The reaction C5H9O2* + H* → tBuCOOH at a full inhibitor layer of pivalic acid (bound by tBuCOOH + OH* → C5H9O2* + H2O; 2.8 per nm²) on amorphous SiO2 film surface with an areal OH density of 4.1/nm² (1.45 nm² supercell) was studied in transition-state theory on optB88-vdW//r²SCAN+rVV10 (remark: r2SCAN+rVV10 missed its lab check on layers' densities and losses; an approximate top, which may be no true saddle; an unconfirmed saddle; one patch of a glass that a learned potential made; the saddle covers only part of the step; the slab has a lower form; with estimated vibrations), where its Arrhenius activation energy of the forward reaction at 250 °C equals 1.07 eV, its log10(k_f/s⁻¹) at 250 °C equals 2.9 and its lg(k_rev/s⁻¹), T = 250 °C equals 11.3.
Within transition-state theory on rev-vdW-DF2//r²SCAN+rVV10, the reaction CH3O3S* + H* → MeSO3H at a full inhibitor layer of methanesulfonic acid (bound by MeSO3H + NH2* → CH3SO3* + NH3; 3.4 per nm²) on NH2/NH-terminated amorphous Si3N4 (4.3 NH2/nm², 4.3 NH/nm²) (1.16 nm² supercell) (remark: r2SCAN+rVV10 missed its lab check on layers' densities and losses; a lower path may exist; its edge-sharing tetrahedra may be unusually reactive; one patch of a glass that a learned potential made; the slab has a lower form) is found to have an Arrhenius activation energy of the forward reaction at 250 °C of 3.00 eV, a log10(k_f/s⁻¹) at 250 °C of -15.3 and a lg(k_rev/s⁻¹), T = 250 °C of 12.0.
The reaction C2H5S2* + H* → ethanedithiol at a full inhibitor layer of 1,2-ethanedithiol (bound by ethanedithiol + OH* → C2H5S2* + H2O; 2.7 per nm²) on amorphous Al2O3 film surface with an areal OH density of 7.2/nm² (1.11 nm² supercell) was studied in transition-state theory on rev-vdW-DF2//r²SCAN+rVV10 (remark: r2SCAN+rVV10 missed its lab check on layers' densities and losses; one patch of a glass that a learned potential made; the reference surface relaxed to a lower form; the slab has a lower form), where its Arrhenius activation energy of the forward reaction at 250 °C equals 0.15 eV, its log10(k_f/s⁻¹) at 250 °C equals 11.8, its lg(k_rev/s⁻¹), T = 250 °C equals 9.8, its Arrhenius activation energy of the gaseous product's desorption step, 250 °C equals 0.92 eV and its 250 °C desorption rate constant of the gaseous product, as log10(k/s⁻¹) equals 8.6.
Within transition-state theory on ωB97M-V//r²SCAN+rVV10, the reaction C6H15OSi* + H* → C6H16OSi at a full inhibitor layer of butyl(dimethylamino)dimethylsilane (bound by SiMe2(nBu)(NMe2) + H* → SiC6H15* + C2H7N; 2.5 per nm²) on amorphous HfO2 film surface with an areal OH density of 6.7/nm² (1.19 nm² supercell) (remark: r2SCAN+rVV10 missed its lab check on layers' densities and losses; crowded by its periodic images; one patch of a glass that a learned potential made) is found to have an Arrhenius activation energy of the forward reaction at 250 °C of 0.44 eV, a log10(k_f/s⁻¹) at 250 °C of 9.1 and a lg(k_rev/s⁻¹), T = 250 °C of 11.1.
Within transition-state theory on r²SCAN+rVV10, the reaction C3H7Si* → C3H7* + Si* at a full inhibitor layer of trichloro(propyl)silane (bound by Si(nPr)Cl3 → SiC3H7* + 3 Cl*; 1.3 per nm²) on clean W(110) surface (1.48 nm² supercell) (remark: this method missed its lab check on layers' densities and losses) is found to have an Arrhenius activation energy of the forward reaction at 250 °C of 1.54 eV, a log10 of the forward Arrhenius prefactor in s⁻¹ at 250 °C of 13.3, a log10(k_f/s⁻¹) at 250 °C of -1.5 and a log10 of the site-normalized forward reaction rate in s⁻¹ at 250 °C, treating the reaction as irreversible of -1.5.